Computed values

interstitial O near the interface of amorphous HfO2 on amorphous SiO2, 4.0 Å into the amorphous SiO2 from interface 1, bonded to 2 O at charge +2, bonded to 3 Hf at charge -2; DFT-HSE06 (remark: one site in one model; the defect moves or rebonds away from this site; its depth differs with its charge; this method missed its lab check; includes rebonding); energy of the vertical +1 → 0 charge transition level measured from the valence band edge of amorphous HfO₂ 4.28 eV; E_rel (q: +1 → 0, after the vertical transition) 3.16 eV; configuration-coordinate difference ΔQ between the +1 and 0 charge states 15.6 amu^½ Å